{"compound": "Ga3AlAs3Sb", "space_group": "R3m", "system": "(11-20) surface, 8.2 Å film", "method": "DFT-HSE06", "average nearest-neighbor distance ⟨dNN⟩ [Å]": 2.464, "separation of the film's two opposite outermost atomic planes [Å]": 7.257, "separation of the closest pair of atoms [Å]": 2.425}
{"compound": "tungsten titanium oxide WTi2O6", "system": "(10-10)-oriented film, about 13 Å thick (on the ordered crystal's own axes), with Nb for the outermost Ti", "method": "DFT-r2SCAN", "mean density of states in a window of roughly ±0.2 eV centred on EF [states/eV per atom]": 0.512}
{"compound": "monoclinic LaVO4", "system": "Ru atom occupying a vanadium lattice site, 1 in 4", "method": "r²SCAN+rVV10", "calculated energy gap between occupied and unoccupied states [eV]": 0.582}
{"compound": "copper bismuth oxide CuBiO2", "space_group": "C2/m", "method": "MACE-MPA-0 (machine-learned potential)", "V/N [Å3/atom]": 17.5}
{"compound": "Mg2Cd3S3Te2", "space_group": "R3m", "system": "(11-20) surface, 8.5 Å film", "method": "WC", "remark": "doubtful: it includes the strain energy of another functional's geometry", "surface formation energy [J m⁻²]": 0.37}
{"compound": "Hg7Se2Te5", "space_group": "Cm", "method": "DFT-PBEsol", "K0 [GPa]": 44}
{"compound": "ordered Mg0.75Cd0.25Te", "space_group": "P-4m2", "system": "Bi atom occupying a Te lattice site (next to 2 Cd and 2 Mg), 1 in 16", "method": "TASK", "remark": "doubtful", "net magnetic moment of the simulation cell (spin only) [μB]": 0.341, "largest atomic spin magnetic moment [μB]": 0.118}
{"compound": "SrYIr4 intermetallic", "space_group": "F-43m", "method": "AM05", "mean density of states in a window of roughly ±0.4 eV centred on EF [states/eV per atom]": 0.802}
{"compound": "ordered MgS0.2Se0.8", "space_group": "Immm", "system": "(010) surface, 10.8 Å film", "method": "DFT-HSE06", "surface formation energy [J m⁻²]": 0.35}
{"compound": "HfUN2", "space_group": "P4/mmm", "method": "LDA (VWN)", "remark": "doubtful: it includes the strain energy of another functional's geometry", "alloy formation enthalpy from the Fm-3m parent compounds UN and HfN [meV atom⁻¹]": -17.17}
{"compound": "Nb5Pd4Au intermetallic", "space_group": "P4/mmm", "system": "(101) surface, 11.1 Å film", "method": "PET-OMAD-S (machine-learned potential)", "surface formation energy [J m⁻²]": 2.34}
{"compound": "PbGe2Br6", "space_group": "R-3m", "system": "neutral Li interstitial, 36-atom cell", "method": "DFT (LDA)", "remark": "doubtful", "net magnetic moment of the simulation cell (spin only) [μB]": 0.002, "largest atomic spin magnetic moment [μB]": 0.000}
{"compound": "RhZn2Al6", "space_group": "P-62m", "system": "(10-10) surface, 6.1 Å film", "method": "HSE03", "remark": "doubtful: it includes the strain energy of another functional's geometry", "surface formation energy [J m⁻²]": 0.88}
{"compound": "Ga2Al4As3Sb3", "space_group": "Pm", "system": "neutral vacant As site (site 2 of 3), 24-atom cell", "method": "DFT-PBEsol", "remark": "doubtful", "net magnetic moment of the simulation cell (spin only) [μB]": 0.235, "largest atomic spin magnetic moment [μB]": 0.019}
{"compound": "Ca2ZnNAs", "space_group": "P21/m", "method": "DFT-r2SCAN", "directionally averaged hole effective mass (harmonic mean) [m0]": 0.246}
{"compound": "Ni3Cu2Ga intermetallic", "space_group": "C2/m", "method": "DFT-PBEsol", "lattice parameter a [Å]": 6.797, "b-axis lattice constant [Å]": 4.018, "lattice parameter c [Å]": 4.876, "mass per unit volume [g/cm^3]": 9.305, "average nearest-neighbor distance ⟨dNN⟩ [Å]": 2.416, "average distance between Ga and its 8 nearest neighbours [Å]": 2.427}
{"compound": "Ti2NbPd", "space_group": "P4/mmm", "system": "neutral Nb vacancy, 32-atom cell", "method": "DFT-HSE06", "mean density of states in a window of roughly ±0.4 eV centred on EF [states/eV per atom]": 0.796}
{"compound": "barium silver silicide BaAgSi", "space_group": "Immm", "system": "(100) surface, 4.5 Å film", "method": "r²SCAN+SOC", "remark": "doubtful: it includes the strain energy of another functional's geometry", "surface formation energy [J m⁻²]": 0.72}
{"compound": "MgZrPtAg", "space_group": "F-43m", "system": "Ti substituting for Zr, 1 in 8", "method": "DFT-HSE06", "mean density of states in a window of roughly ±0.4 eV centred on EF [states/eV per atom]": 0.531}
{"compound": "V2Pt3Se5Te5", "space_group": "Cm", "system": "sheet, 1 layer", "method": "HISS", "net magnetization [μB per atom]": 0.14}
{"compound": "magnesium tin telluride MgSn4Te5", "space_group": "C2/m", "system": "neutral vacant Te site (site 1 of 3), 30-atom cell, from the pure elements", "method": "DFT-PBEsol", "defect formation enthalpy ΔHf [eV]": 2.09}
{"compound": "HfPtNiIn intermetallic", "space_group": "F-43m", "system": "(110) surface, 11.3 Å film", "method": "HISS+SOC", "calculated band-gap energy [eV]": 0.00}
{"compound": "VSn2 intermetallic", "system": "(0001)-oriented film, about 7 Å thick, with Pb for the outermost Sn", "method": "DFT-PBEsol", "largest atomic spin magnetic moment [μB]": 2.412}
{"compound": "magnesium manganese selenide Mg2MnSe3", "space_group": "Imm2", "system": "(100) surface, 8.4 Å film", "method": "DFT-HSE06", "remark": "not the ground state", "calculated band-gap energy [eV]": 3.19}
{"compound": "CdHgMg3Se5", "space_group": "Cm", "method": "DFT-r2SCAN", "strong-absorption onset (α = 10 μm⁻¹) [eV]": 3.061, "spectral reflectance at 589 nm [%]": 17.79, "n(589 nm)": 2.439, "extinction coefficient κ (λ = 589 nm)": 0.199, "n(193 nm)": 2.033, "extinction coefficient κ (λ = 193 nm)": 1.786}
{"compound": "ordered Mg0.5Zn0.5S", "space_group": "I-42d", "system": "(110) surface, 3.9 Å film", "method": "HISS", "ionization potential [eV]": 7.43}
{"compound": "gold gallium selenide AuGaSe2", "space_group": "Pna21", "system": "(100) surface, 10.1 Å film", "method": "DFT (LDA)", "remark": "doubtful: it includes the strain energy of another functional's geometry", "surface formation energy [J m⁻²]": 0.35}
{"compound": "lutetium copper oxide LuCu2O4", "space_group": "I41/a", "system": "neutral vacant O site, 28-atom cell, from the pure elements", "method": "DFT-PBEsol", "defect formation enthalpy ΔHf [eV]": 2.19}
{"compound": "In3Ga4AsSb6", "space_group": "Cm", "method": "DFT-r2SCAN", "lattice parameter a [Å]": 7.660, "b-axis lattice constant [Å]": 4.418, "lattice parameter c [Å]": 25.51}
{"compound": "CoSn4 intermetallic", "space_group": "Ccce", "system": "(010) surface, 11.5 Å film", "method": "DFT (LDA)", "remark": "doubtful: it includes the strain energy of another functional's geometry", "surface formation energy [J m⁻²]": 0.72}
{"compound": "Zn5S3Te2", "space_group": "Cm", "system": "neutral Te vacancy (site 2 of 2), 30-atom cell", "method": "HISS", "calculated maximum gap around the Fermi energy [eV]": 2.021, "calculated energy gap between occupied and unoccupied states [eV]": 2.021}
{"compound": "strontium magnesium palladium germanide SrMgPdGe2", "space_group": "I-4m2", "system": "(100) surface, 6.4 Å film", "method": "HSE12s", "remark": "doubtful: it includes the strain energy of another functional's geometry", "surface formation energy [J m⁻²]": 1.04}